According to HSE06 hybrid DFT, CaPbMg7Si7F48 (R3) has a computed VBM–CBM gap of 6.3 eV.

According to DD-RSH-CAM with spin-orbit coupling, MgZnTe2 (I-42d, tetragonal) has a computed VBM–CBM gap of 3.1 eV.

According to HSE06 hybrid DFT, NaGe10MoTe8Se4 (P3m1, trigonal) has a computed VBM–CBM gap of 0.6 eV.

At the G0W0 with spin-orbit coupling level, TiSn3O5 (Pmc2_1, orthorhombic) shows a computed VBM–CBM gap of 2.7 eV.

At the evGW0 level, ZnSc4Hf(AsO4)6 (Cm, monoclinic) shows a computed VBM–CBM gap of 6.2 eV.

At the HSE06 hybrid DFT level, Rb2ZnI4 (P21/m) shows a computed VBM–CBM gap of 4.2 eV.

At the r²SCAN+rVV10 level, Al2SbAs (Pmn21) shows a computed VBM–CBM gap of 1.1 eV.

According to r²SCAN0, Ba16CuHf3O24 (P-1) has a computed VBM–CBM gap of 2.1 eV.

According to DD-RSH-CAM with spin-orbit coupling, Mg3SeS2 (Immm, orthorhombic) has a computed VBM–CBM gap of 3.8 eV.

At the DFT-LDA level, RhCu3H (P3m1) shows a computed VBM–CBM gap of 0.0 eV.

According to DD-r²SCANH with spin-orbit coupling, LaCdAsSe (Pmmn, orthorhombic) has a computed VBM–CBM gap of 0.7 eV.

At the HSE06 with spin-orbit coupling level, KBiTe2 (Fd-3m, cubic) shows a computed VBM–CBM gap of 0.9 eV.